Calculations on a surface N atom (bonded to 2 Si, and to B of the adsorbate; 0.3 Å below the adsorbate-free surface's top heavy atom) beside reacted BCl3 (split into BCl2 (on N and Si) and Cl (on Si)) on adsorbate-free β-Si3N4(0001) (adsorption density 0.67 nm⁻²) with HSE06 ΔSCF on r2SCAN+rVV10 geometries (remark: its lab check passed, but had no case like this; the surface is metastable, as it has a lower form; other products may be lower) yield a N 1s core-level binding energy (CLBE, from the surface's pre-adsorption vacuum level, aligned to one measured peak) of 403.86 eV and a ΔE_B(N 1s) relative to the substrate line of 1.20 eV.
Calculations on an N atom (in a molecule with no bond to the surface; bonded to 3 C; accepting an H bond from O) of intact adsorbed NEt3 on amorphous SiO2 with 4.1 OH per nm² (coverage 0.69 per nm²) with HSE06 ΔSCF on r2SCAN+rVV10 geometries (remark: its lab check passed, but had no case like this; one small patch, and a learned potential made the glass; the surface is metastable, as it has a lower form; at best metastable, as a reacted form is lower) yield a N 1s core-level binding energy (CLBE, from the surface's pre-adsorption vacuum level, aligned to one measured peak) of 404.89 eV.